Simulation summary

transition-state theory on ωB97M-V//PBE0-D3(BJ) with Lindemann falloff predicts that the gas-phase reaction Al(iPr-amd)(CH3)2 → Al(CH3CH(CH2)NC(CH3)NCH(CH3)CH3)(CH3) + CH4 (iPr-amd: N,N'-diisopropylacetamidinate) (remark: this method missed its lab check on main-group rates) has a log10 k (s⁻¹) at 300 °C in 100 Pa N2 of -13.7.
r2SCAN ΔSCF gives an O atom (neighbours Ga at 1.85 Å (which has 5 O), In at 2.13 Å (5 O), In at 2.20 Å (5 O), In at 2.21 Å (6 O); 2.43 Å from the defect) at interstitial H (charge -1; as H on metal; nearest metals In at 2.0 Å, In at 2.0 Å, In at 2.5 Å, In at 3.0 Å and Zn at 3.1 Å) in amorphous InGaZnO_x (In/Ga/Zn molar ratio 10/1/1) (remark: not checked against measurements; a learned potential made the glass; usually not the lowest form at this charge; without the cell's charged background, about 0.2 eV higher per unit of positive charge) an O 1s core-level binding energy shift relative to the O average in the defect-free film of -0.05 eV.
CCSD(T)//ωB97X-D3(BJ) predicts that the gas-phase dissociative electron attachment e⁻ + EtCOOH → CH2C(O)OH⁻ + CH3 (parent molecule: propionic acid) (remark: not checked against measurements) has a thermochemical threshold at 0 K of 1.91 eV.
LC-ωPBE-D3(BJ)/SMD//B3LYP-D4 gives the aqueous cleavage of the Si-N bond of Si(OH)3-NHSi(OH)3 (a cluster model of silicon nitride) by HF with H3O⁺ (3 further explicit waters, etchant at 1 mol/L, its parts already together, associative path) (remark: this method missed its lab check) a reactant-complex free energy at 25 °C, referenced to the free reactants of 22.9 kJ/mol, a free energy of the adduct intermediate relative to the isolated reactants at 25 °C of -27.1 kJ/mol, a ΔG of TS2 vs. separated reactants (Si–N cleavage, 25 °C) of 4.2 kJ/mol and a free energy of the product complex with respect to the isolated reactants at 25 °C of -67.2 kJ/mol.
r2SCAN ΔSCF on r2SCAN+rVV10 geometries predicts that a C atom (bonded to 3 H and C) of intact adsorbed acetylacetone (enol) on bare (0001)-oriented ruthenium surface (θ = 0.99 nm⁻²) (remark: not checked against measurements) has a core-level C 1s binding-energy shift (relative to C bonded to 3 H and C in gaseous Hacac, 1.49 Å from its heavy neighbour, after adding the adsorbate-free surface's work function) of -1.35 eV, an initial-state part of the C 1s shift (relative to C bonded to 3 H and C in gaseous Hacac, 1.49 Å from its heavy neighbour, after adding the adsorbate-free surface's work function) of 1.36 eV and a final-state (screening) part of the C 1s shift (relative to C bonded to 3 H and C in gaseous Hacac, 1.49 Å from its heavy neighbour, after adding the adsorbate-free surface's work function) of -2.71 eV.
optB88-vdW//rev-vdW-DF2 predicts that the reaction CH3N(CH2)CH2CN(CH3)CH3* + O* → CH3N(CH)CH2CN(CH3)CH3* + OH* on Ni(111) (remark: not checked against measurements) has an energy change of the surface reaction, each species adsorbed on its own of 0.34 eV.
r2SCAN gives O interstitial in 5:1:6 (In:Ga:Zn) amorphous In-Ga-Zn oxide (at a site where it rests at charge 0 as a peroxide ion, with O bonded to Zn at 2.15 Å, In at 2.26 Å, Zn at 2.45 Å, and O bonded to Zn at 2.01 Å, In at 2.23 Å, Ga at 2.32 Å, Fermi level at the conduction band minimum, against ½O2) (remark: a learned potential made the glass; not checked against measurements, and a related check on crystals missed; a single hole may be bound too weakly; one site in one model; includes a lasting rearrangement of the glass) a charged-state formation energy (q = -1) of 0.47 eV.
HISS predicts that a substitutional chlorine impurity (Cl_O) in amorphous In-Ga-Zn-O of composition In:Ga:Zn = 2:3:1 (in place of an O atom that had two Ga neighbors at 1.84 and 1.87 Å and one In neighbor at 2.07 Å) (remark: a learned potential made the glass; not checked against measurements; one site in one model) has an energy of the oxygen vacancy filling reaction with half a molecule of Cl2 (defect charge 0 unfilled and +1 filled, Fermi level at the conduction band minimum, negative if favoured) of -0.96 eV and an energy of the oxygen vacancy filling reaction with half a molecule of Cl2 (defect charge +2 unfilled and +1 filled, Fermi level at the conduction band minimum, negative if favoured) of -3.49 eV.
PBEsol on HSE06 geometries gives the model's 2 O atoms bonded to one Hf, one In and one Zn in the amorphous InGaZnO4 in a stack of amorphous HfO2 on an amorphous InGaZnO4 substrate (remark: atoms' shifts narrowly missed their lab check; one small model of the interface) an average initial-state oxygen 1s core-level binding energy shift with respect to the mean line position within the amorphous InGaZnO4 of -0.65 eV, a minimum initial-state ΔBE(O 1s) vs. mean line in the a-InGaZnO4 interior of -0.78 eV and a max. initial-state O 1s BE shift (vs. mean BE inside the a-InGaZnO4) of -0.52 eV.
PBEsol + Boltzmann transport with a constant mean free path predicts that Ni2TiSn (space group Fm-3m) (r2SCAN structure) (remark: not checked against measurements; the lattice has imaginary phonons at 295 K in one or more functionals) has a [ρ(B) − ρ(0)]/ρ(0) (orbital, B ⊥ J, mean of three axes, Bλ = 100 T nm) of 0.57 %, a [ρ(B) − ρ(0)]/ρ(0) (orbital, B ⊥ J, mean of three axes, Bλ = 1000 T nm) of 36 %, an orbital magnetoresistance with field parallel to current (average of three axes, B times mean free path = 100 T nm) of 0.17 % and an orbital magnetoresistance with field parallel to current (average of three axes, B times mean free path = 1000 T nm) of 3.0 %.
r2SCAN+rVV10 predicts that the etch step Cl2(g) → Cl (held as an anion, near the surface but with no covalent bond to it) + Cl (on its neighbour Si and the site's own Si), with the surface's Si-Si (the named bond) parted (the first reaction of Cl2 near the Si-Si back bond of (*Si)2SiCl2; once the site has reacted with 1 Cl2) on Si(111), with one Cl on each top Si atom (1.15 nm² cell) (remark: not checked against measurements; an adsorbed atom starts beneath the surface; includes the strain of a crowded layer) has an adsorption energy of the reactant in the initial state, negative when bound of -0.20 eV and a ΔE from the separated reactants to the product of -0.31 eV.
rev-vdW-DF2 predicts that an ordered monolayer of the phosphonic acid C11H25O3P (R-PO(OH)2 → RPO3H* + ½ H2, R = undecyl) on bare (0001)-oriented cobalt surface (packing density 4.76 molecules/nm², 1 per supercell) (remark: not checked against measurements; uncertain by about 0.2 μB) has a spin moment change Δms of the FM slab on coating of 0.0 μB per molecule.
harmonic transition-state theory on rev-vdW-DF2 gives the reaction Ir(hfac)(CO)2* + O* → Ir(CO)2* + CF3C(O)2CHC(CF3)O* on Ir(111) (hfac: hexafluoroacetylacetonate) (remark: this method missed its lab check on barriers; only an estimate, as no saddle converged) a log10 of the forward rate constant in s⁻¹ at 200 °C, per site at unit coverages of -9.1, a log10 of the forward rate constant in s⁻¹ at 300 °C, per site at unit coverages of -4.9, a log10 of the forward rate constant in s⁻¹ at 400 °C, per site at unit coverages of -2.0 and a lg(k_rev/s⁻¹) at 300 °C, site-normalised, unit coverages of -2.7.
scalar-relativistic ωB97M-V gives the Si + P system (two neutral atoms in free space) (state: lowest found, energy reference: free atoms) (remark: not checked against measurements) a V(r = 0.4 Å) of 1031.3 eV, a V(r = 0.45 Å) of 778.9 eV, a V(r = 0.5 Å) of 573.7 eV, a V(r = 0.6 Å) of 324.8 eV, a V(r = 0.7 Å) of 196.4 eV and a V(r = 0.8 Å) of 125.5 eV.
LAK on r2SCAN geometries predicts that an In atom (bonded to 6 O at 2.10 to 2.51 Å) in amorphous InGaZnO4 (cooled at 3 K/ps) (defect-free, quenched sample 3) (remark: such values missed their lab check, which had only other elements; a learned potential made the glass) has a ¹¹⁵In quadrupolar coupling constant C_Q of -255 MHz.
rev-vdW-DF2 predicts that the reaction CH3C(CH)OH* → CH3C(CH)O* + H* on Si-terminated MnP-type RhSi(011) (axes b < a < c) (remark: this method missed its lab check) has a forward activation barrier from the adsorbed reactant of 0.47 eV.